{"formula": "PdFe3CuNi2", "sg": "P1", "xc": "BEEF-vdW", "remark": "doubtful: it includes the strain energy of another functional's geometry", "mixing enthalpy with respect to P-1 PdCu4Ni2 and P-1 PdFe4Ni2 [meV/atom]": 2.823}